Relaxed structures from a DFT study of O on As's site at the Ga core of the Lomer edge dislocation in GaAs (F-43m)

They can include metastable forms and reference structures, such as a clean host or a free molecule. Learned potentials proposed many of the starting structures, and made any amorphous part.

The defect in the dipole's cell (As279Ga280O, charge +1), relaxed in r2SCAN:
560
Lattice="19.9079 -20.1493 -2.0116 19.9108 20.1493 1.9971 0 0 16.0337" pbc="T T T"
Ga 19.952 -18.003 -0.005
As 22.048 -16.566 -0.009
As 18.075 -16.512 -0.007
Ga 20.439 -12.251 -0.008
Ga 24.435 -12.287 -0.012
Ga 16.541 -12.138 -0.005
Ga 12.63 -11.983 0
As 26.511 -10.883 -0.013
As 18.53 -10.754 -0.007
As 22.454 -10.816 -0.011
As 10.614 -10.679 0.002
As 14.631 -10.674 -0.004
Ga 8.621 -6.692 -0.007
Ga 12.546 -6.615 0.033
Ga 16.493 -6.57 -0.01
Ga 20.36 -6.476 -0.008
Ga 24.373 -6.469 -0.01
Ga 28.468 -6.377 -0.012
Ga 32.588 -6.376 -0.011
As 10.537 -5.29 0.038
As 14.493 -5.228 -0.019
As 18.342 -5.035 -0.007
As 22.31 -5.027 -0.009
As 26.353 -4.976 -0.011
As 34.705 -4.975 -0.011
As 30.528 -4.855 -0.012
Ga 11.915 -1.266 -0.026
Ga 5.55 -0.837 -0.011
Ga 15.683 -0.82 -0.012
Ga 1.553 -0.743 0.003
Ga 19.688 -0.744 -0.009
Ga 23.724 -0.701 -0.008
Ga 37.333 -0.7 -0.011
Ga 27.817 -0.623 -0.008
Ga 33.236 -0.622 -0.01
As 6.815 -5.129 0.093
As 19.56 -19.408 1.996
Ga 18.291 -15.095 1.997
Ga 22.26 -15.143 1.996
As 20.329 -13.675 1.995
As 24.352 -13.745 1.991
As 16.475 -13.516 1.999
Ga 18.527 -9.361 1.997
Ga 22.453 -9.369 1.993
Ga 26.499 -9.392 1.992
Ga 30.526 -9.398 1.991
Ga 10.61 -9.339 2.006
Ga 14.617 -9.325 1.996
As 8.605 -8.02 2.009
As 12.608 -8.008 1.999
As 16.572 -7.932 1.996
As 20.467 -7.901 1.995
As 24.461 -7.929 1.993
As 28.511 -7.874 1.992
Ga 14.335 -3.882 1.979
Ga 18.121 -3.623 1.997
Ga 22.112 -3.596 1.995
Ga 26.214 -3.521 1.994
Ga 34.852 -3.521 1.993
Ga 30.53 -3.364 1.993
As 12.339 -2.557 1.973
As 5.303 -2.213 2.015
As 16.047 -2.215 1.998
As 20.017 -2.15 1.996
As 24.044 -2.12 1.996
As 37.031 -2.122 1.992
As 28.22 -2.026 1.995
As 32.842 -2.027 1.993
Ga 8.198 1.916 2.007
Ga 13.03 1.919 2.002
Ga 4.058 2.098 2.007
Ga 17.172 2.1 1.997
Ga 21.186 2.144 1.997
Ga 25.127 2.202 1.998
Ga 35.926 2.204 1.992
Ga 28.795 2.675 1.997
Ga 32.261 2.681 1.996
As 10.611 3.115 1.992
As 6.249 3.46 1.998
As 14.982 3.465 1.998
As 19.092 3.583 1.999
As 23.065 3.633 2
As 26.771 3.926 1.998
As 34.285 3.931 1.995
As 30.526 4.274 1.997
Ga 8.602 7.725 1.998
Ga 12.633 7.723 1.997
Ga 16.711 7.866 1.998
Ga 20.707 7.903 2
Ga 24.598 8.001 2.001
Ga 28.511 8.164 1.999
As 10.618 9.247 1.998
As 14.632 9.267 1.998
As 18.692 9.337 2
As 22.618 9.4 2.002
As 26.504 9.465 2.002
Ga 24.709 13.649 2.047
Ga 16.778 13.683 2.002
Ga 20.795 13.678 2.005
As 18.845 15.126 2.002
As 22.816 15.124 2.006
Ga 10.408 -3.939 2.059
Ga 7.162 -3.733 2.123
O 8.844 -2.833 2.336
Ga 9.311 -1.493 3.817
As 7.773 0.415 3.928
Ga 19.953 -18.006 4.001
As 22.051 -16.57 3.998
As 18.076 -16.513 4.001
Ga 20.439 -12.251 3.999
Ga 24.434 -12.288 3.995
Ga 16.54 -12.137 4.002
Ga 12.631 -11.983 4.006
As 26.511 -10.884 3.995
As 18.529 -10.754 4.001
As 22.454 -10.817 3.997
As 10.615 -10.679 4.01
As 14.631 -10.672 4.001
Ga 8.63 -6.709 4.035
Ga 12.579 -6.657 3.989
Ga 16.488 -6.561 3.997
Ga 20.361 -6.476 3.998
Ga 24.373 -6.469 3.997
Ga 28.467 -6.377 3.996
Ga 32.587 -6.376 3.996
As 10.579 -5.352 4.014
As 6.771 -5.207 4.028
As 14.488 -5.218 3.995
As 18.343 -5.035 3.999
As 22.31 -5.027 3.999
As 26.352 -4.976 3.998
As 34.703 -4.974 3.997
As 30.527 -4.855 3.998
Ga 11.757 -1.278 3.956
Ga 5.545 -0.809 4.018
Ga 15.631 -0.818 4.002
Ga 1.546 -0.744 4.012
Ga 19.67 -0.743 4
Ga 23.717 -0.7 4
Ga 37.33 -0.699 3.996
Ga 27.815 -0.623 3.999
Ga 33.235 -0.622 3.997
As 13.401 0.51 3.994
As 3.672 0.696 4.009
As 17.52 0.69 3.998
As 21.569 0.741 4
As 25.615 0.813 4.002
As 35.434 0.814 3.995
As 29.284 1.337 4.001
As 31.772 1.343 4
Ga 10.615 4.641 4.001
Ga 6.411 4.905 4.001
Ga 14.828 4.912 4.001
Ga 18.884 5.01 4.002
Ga 22.849 5.05 4.003
Ga 26.68 5.299 4.002
Ga 34.374 5.303 3.999
Ga 30.526 5.573 4.001
As 8.583 6.216 4
As 12.65 6.215 4
As 16.794 6.411 4.001
As 20.815 6.478 4.003
As 24.666 6.625 4.004
As 28.516 6.832 4.003
As 32.536 6.833 4
Ga 14.645 10.758 4.003
Ga 18.693 10.783 4.004
Ga 22.622 10.796 4.003
Ga 26.52 10.807 4.007
As 16.685 12.221 4.004
As 24.582 12.225 4.007
As 12.634 12.276 4.003
As 20.68 12.252 4.004
Ga 23.101 16.521 4.008
Ga 19.066 16.555 4.005
As 21.186 17.993 4.005
As 19.553 -19.403 6.008
Ga 18.291 -15.095 6.005
Ga 22.26 -15.144 6.001
As 24.36 -13.758 5.988
As 20.33 -13.675 6.003
As 16.475 -13.516 6.007
Ga 18.525 -9.359 6.003
Ga 22.454 -9.371 6.001
Ga 26.499 -9.393 5.999
Ga 30.526 -9.399 5.998
Ga 10.62 -9.343 6.017
Ga 14.615 -9.323 6.002
As 8.606 -8.04 6.033
As 12.61 -8.001 5.999
As 16.57 -7.93 6.002
As 20.467 -7.902 6.002
As 24.461 -7.93 6.001
As 28.511 -7.875 6
Ga 10.591 -4.047 6.035
Ga 14.365 -3.852 5.995
Ga 18.148 -3.624 6.003
Ga 22.122 -3.596 6.003
Ga 26.216 -3.52 6.002
Ga 34.831 -3.519 6.002
Ga 30.524 -3.361 6.002
As 8.763 -2.534 5.981
As 12.401 -2.514 5.981
As 5.119 -2.222 6.013
As 16.093 -2.21 6.002
As 20.036 -2.147 6.003
As 24.051 -2.119 6.004
As 36.994 -2.118 6
As 28.219 -2.025 6.003
As 32.828 -2.024 6.002
Ga 8.22 1.833 5.963
Ga 13.026 1.911 5.999
Ga 4.062 2.093 6.011
Ga 17.171 2.099 6.002
Ga 21.186 2.144 6.005
Ga 25.127 2.203 6.006
Ga 35.926 2.203 6
Ga 28.794 2.676 6.005
Ga 32.261 2.681 6.004
As 10.614 3.1 5.997
As 6.276 3.419 5.975
As 14.98 3.459 5.998
As 19.092 3.583 6.004
As 23.065 3.633 6.007
As 26.77 3.927 6.006
As 34.285 3.931 6.003
As 30.526 4.275 6.006
Ga 8.602 7.723 6.004
Ga 12.633 7.722 6.005
Ga 16.712 7.866 6.005
Ga 20.707 7.903 6.007
Ga 24.597 8.002 6.007
Ga 28.511 8.164 6.008
As 10.618 9.246 6.005
As 14.632 9.266 6.006
As 18.692 9.337 6.007
As 22.618 9.401 6.007
As 26.504 9.464 6.011
Ga 24.67 13.605 5.995
Ga 16.775 13.683 6.007
Ga 20.789 13.677 6.005
As 18.84 15.125 6.007
As 22.809 15.119 6.009
Ga 6.829 -3.888 6.056
Ga 19.947 -18 8.011
As 22.044 -16.566 8.007
As 18.071 -16.508 8.012
Ga 20.44 -12.252 8.007
Ga 24.44 -12.299 7.998
Ga 16.541 -12.137 8.01
Ga 12.634 -11.983 8.017
As 26.511 -10.887 8.002
As 18.53 -10.754 8.008
As 22.459 -10.823 8.002
As 10.618 -10.679 8.022
As 14.632 -10.671 8.009
Ga 8.626 -6.688 8.029
Ga 12.597 -6.678 8.015
Ga 16.491 -6.56 8.004
Ga 20.365 -6.478 8.006
Ga 24.375 -6.469 8.005
Ga 28.467 -6.377 8.004
Ga 32.582 -6.377 8.004
As 10.608 -5.377 8.031
As 14.494 -5.218 7.999
As 18.35 -5.037 8.006
As 22.314 -5.028 8.007
As 26.353 -4.976 8.006
As 34.694 -4.975 8.005
As 30.524 -4.855 8.005
Ga 9.399 -1.226 7.976
Ga 11.83 -1.232 7.993
Ga 5.544 -0.83 8.012
Ga 15.676 -0.818 8.007
Ga 1.536 -0.742 8.019
Ga 19.689 -0.742 8.008
Ga 23.725 -0.699 8.009
Ga 37.322 -0.699 8.005
Ga 27.817 -0.622 8.008
Ga 33.231 -0.621 8.006
As 7.742 0.522 8.001
As 13.477 0.532 8.001
As 3.676 0.693 8.016
As 17.552 0.698 8.007
As 21.583 0.744 8.009
As 25.621 0.815 8.011
As 35.43 0.817 8.005
As 29.284 1.34 8.01
As 31.772 1.345 8.009
Ga 10.613 4.636 8.003
Ga 6.421 4.884 7.987
Ga 14.827 4.907 8.002
Ga 18.884 5.009 8.008
Ga 22.85 5.05 8.011
Ga 26.68 5.301 8.011
Ga 34.374 5.304 8.007
Ga 30.527 5.575 8.01
As 8.583 6.211 8.004
As 12.65 6.212 8.005
As 16.793 6.409 8.007
As 20.815 6.478 8.01
As 24.665 6.626 8.012
As 28.516 6.833 8.013
As 32.536 6.835 8.008
Ga 14.645 10.758 8.01
Ga 18.694 10.784 8.01
Ga 22.625 10.8 8.008
Ga 26.51 10.804 8.018
As 16.684 12.222 8.011
As 24.581 12.232 8.006
As 12.633 12.276 8.011
As 20.68 12.253 8.01
Ga 22.98 16.525 8.018
Ga 19.013 16.553 8.014
As 21.093 18.001 8.013
As 6.72 -5.239 8.054
As 19.554 -19.403 10.015
Ga 18.288 -15.09 10.017
Ga 22.259 -15.145 10.013
As 20.329 -13.674 10.013
As 24.351 -13.746 10.01
As 16.472 -13.509 10.021
Ga 18.527 -9.359 10.011
Ga 22.456 -9.373 10.007
Ga 26.499 -9.394 10.006
Ga 30.525 -9.4 10.006
Ga 10.616 -9.336 10.025
Ga 14.624 -9.333 10.019
As 8.603 -8.027 10.031
As 12.621 -8.016 10.022
As 16.573 -7.93 10.01
As 20.471 -7.904 10.01
As 24.462 -7.931 10.008
As 28.51 -7.875 10.008
Ga 10.614 -4.031 10.021
Ga 6.841 -3.861 10.045
Ga 14.389 -3.862 10.006
Ga 18.162 -3.626 10.011
Ga 22.13 -3.598 10.011
Ga 26.219 -3.521 10.01
Ga 34.829 -3.52 10.01
Ga 30.524 -3.361 10.01
As 8.791 -2.515 9.983
As 12.438 -2.516 9.994
As 5.116 -2.217 10.021
As 16.111 -2.213 10.009
As 20.048 -2.148 10.012
As 24.057 -2.119 10.012
As 36.991 -2.118 10.009
As 28.221 -2.025 10.012
As 32.827 -2.024 10.01
Ga 8.192 1.923 9.997
Ga 13.052 1.915 10.005
Ga 4.053 2.098 10.017
Ga 17.182 2.102 10.011
Ga 21.192 2.145 10.014
Ga 25.129 2.204 10.015
Ga 35.923 2.206 10.009
Ga 28.794 2.679 10.014
Ga 32.261 2.683 10.013
As 10.617 3.11 10.007
As 6.243 3.465 10.007
As 14.993 3.47 10.01
As 19.1 3.589 10.015
As 23.068 3.636 10.016
As 26.771 3.93 10.016
As 34.284 3.934 10.012
As 30.526 4.277 10.015
Ga 8.601 7.72 10.009
Ga 12.633 7.72 10.01
Ga 16.711 7.865 10.012
Ga 20.707 7.905 10.014
Ga 24.594 8.001 10.018
Ga 28.511 8.167 10.017
As 10.617 9.244 10.012
As 14.631 9.266 10.013
As 18.69 9.337 10.014
As 22.617 9.403 10.015
As 26.501 9.464 10.022
Ga 24.636 13.577 10.028
Ga 16.764 13.68 10.017
Ga 20.772 13.671 10.018
As 18.824 15.121 10.017
As 22.785 15.109 10.019
Ga 19.953 -18.005 12.02
As 22.05 -16.569 12.019
As 18.076 -16.512 12.02
Ga 24.434 -12.286 12.013
Ga 20.437 -12.25 12.016
Ga 16.535 -12.13 12.028
Ga 12.631 -11.98 12.026
As 26.51 -10.883 12.012
As 18.528 -10.752 12.017
As 22.453 -10.816 12.014
As 10.616 -10.674 12.031
As 14.626 -10.661 12.035
Ga 8.63 -6.682 12.031
Ga 12.596 -6.673 12.026
Ga 16.498 -6.564 12.015
Ga 20.369 -6.48 12.015
Ga 24.377 -6.47 12.013
Ga 28.468 -6.377 12.013
Ga 32.583 -6.377 12.013
As 10.609 -5.365 12.024
As 14.501 -5.223 12.011
As 18.355 -5.039 12.015
As 22.316 -5.029 12.015
As 26.355 -4.976 12.014
As 34.695 -4.976 12.014
As 30.525 -4.855 12.014
Ga 9.412 -1.208 11.959
Ga 11.843 -1.225 11.987
Ga 5.548 -0.819 12.014
Ga 15.687 -0.82 12.011
Ga 1.537 -0.743 12.025
Ga 19.694 -0.744 12.016
Ga 23.728 -0.7 12.017
Ga 37.323 -0.699 12.013
Ga 27.818 -0.623 12.016
Ga 33.232 -0.622 12.015
As 7.746 0.534 12
As 13.49 0.535 12.009
As 3.676 0.696 12.024
As 17.558 0.698 12.015
As 21.586 0.744 12.018
As 25.622 0.815 12.019
As 35.43 0.817 12.013
As 29.285 1.339 12.018
As 31.772 1.345 12.017
Ga 10.617 4.643 12.008
Ga 6.412 4.906 12.015
Ga 14.832 4.913 12.014
Ga 18.889 5.015 12.02
Ga 22.85 5.052 12.022
Ga 26.681 5.304 12.021
Ga 34.375 5.305 12.018
Ga 30.527 5.577 12.019
As 8.584 6.216 12.016
As 12.653 6.216 12.016
As 16.796 6.414 12.019
As 20.819 6.486 12.024
As 24.665 6.628 12.023
As 28.517 6.837 12.023
As 32.538 6.835 12.02
Ga 14.642 10.756 12.019
Ga 18.687 10.781 12.021
Ga 22.612 10.787 12.028
Ga 26.51 10.808 12.026
As 16.679 12.219 12.021
As 20.672 12.247 12.022
As 24.564 12.215 12.035
As 12.631 12.274 12.019
Ga 22.976 16.521 12.022
Ga 19.01 16.552 12.021
As 21.092 18.001 12.02
As 6.734 -5.219 12.053
As 19.565 -19.408 14.027
Ga 18.291 -15.094 14.023
Ga 22.259 -15.142 14.02
As 20.329 -13.673 14.021
As 24.351 -13.743 14.017
As 16.475 -13.517 14.026
Ga 18.525 -9.361 14.022
Ga 22.452 -9.368 14.019
Ga 26.499 -9.392 14.017
Ga 30.527 -9.398 14.016
Ga 10.617 -9.334 14.035
Ga 14.601 -9.306 14.041
As 8.604 -8.027 14.03
As 16.571 -7.932 14.02
As 20.465 -7.901 14.022
As 24.461 -7.929 14.019
As 28.511 -7.874 14.017
Ga 10.604 -4.029 14.018
Ga 14.395 -3.865 14.014
Ga 18.161 -3.628 14.019
Ga 22.128 -3.598 14.02
Ga 26.219 -3.521 14.019
Ga 34.833 -3.52 14.018
Ga 30.526 -3.361 14.018
As 8.783 -2.505 13.975
As 12.435 -2.523 13.988
As 5.114 -2.212 14.021
As 16.111 -2.211 14.018
As 20.046 -2.149 14.021
As 24.056 -2.119 14.021
As 36.996 -2.118 14.018
As 28.222 -2.025 14.02
As 32.83 -2.025 14.019
Ga 8.204 1.915 13.997
Ga 13.05 1.916 14.009
Ga 4.06 2.092 14.029
Ga 17.18 2.1 14.018
Ga 21.191 2.144 14.022
Ga 25.129 2.203 14.023
Ga 35.926 2.203 14.019
Ga 28.795 2.676 14.022
Ga 32.262 2.681 14.021
As 10.618 3.114 14.016
As 6.252 3.458 14.028
As 14.991 3.47 14.02
As 19.098 3.587 14.023
As 23.067 3.635 14.025
As 26.772 3.928 14.023
As 34.286 3.931 14.021
As 30.527 4.275 14.022
Ga 8.601 7.725 14.02
Ga 12.634 7.723 14.021
Ga 16.712 7.867 14.025
Ga 20.711 7.909 14.033
Ga 24.595 8.004 14.028
Ga 28.511 8.17 14.028
As 10.618 9.246 14.023
As 14.633 9.267 14.024
As 18.692 9.338 14.028
As 22.621 9.41 14.042
As 26.501 9.467 14.031
Ga 24.65 13.588 14.038
Ga 16.766 13.68 14.025
Ga 20.774 13.672 14.025
As 18.826 15.121 14.025
As 22.788 15.11 14.026
As 12.595 -7.976 14.058
Ga 6.831 -3.861 14.06
Ga 9.509 -1.047 15.76
As 7.732 0.524 16.044
As 13.49 0.549 16.026
As 3.69 0.692 16.04
As 17.553 0.699 16.025
As 21.581 0.743 16.027
As 25.62 0.814 16.027
As 35.436 0.814 16.023
As 29.286 1.337 16.026
As 31.774 1.343 16.025
Ga 10.612 4.646 16.022
Ga 6.412 4.91 16.029
Ga 14.827 4.911 16.026
Ga 18.884 5.009 16.028
Ga 22.85 5.05 16.03
Ga 26.68 5.3 16.028
Ga 34.374 5.304 16.025
Ga 30.527 5.574 16.026
As 8.582 6.22 16.025
As 12.65 6.216 16.025
As 16.793 6.411 16.028
As 20.814 6.477 16.031
As 24.665 6.625 16.03
As 28.516 6.832 16.028
As 32.536 6.834 16.026
Ga 14.646 10.758 16.029
Ga 18.697 10.785 16.032
Ga 22.639 10.816 16.048
Ga 26.512 10.811 16.034
As 16.686 12.222 16.031
As 12.634 12.276 16.029
As 20.684 12.256 16.034
Ga 22.977 16.524 16.027
Ga 19.015 16.553 16.029
As 21.095 18.004 16.029
As 24.597 12.258 16.069
